First-principles data

Compound  Case  Functional  Remark  Mo 5s AO contribution to the ionized MO (vertical ionization) [%]  Mo 4d AO contribution to the ionized MO (vertical ionization) [%]  N 2p AO contribution to the ionized MO (vertical ionization) [%]  Residual weight of the vertically ionized orbital after projecting out the occupied free-atom shells [%]  rms radius of the orbital vacated by ionization without geometry relaxation [Å]
gaseous Mo(NH3)  name: amminemolybdenum  ωB97M-V//ωB97X-D3(BJ)  a ground state's spin is unsure  74  13  5  6  2.1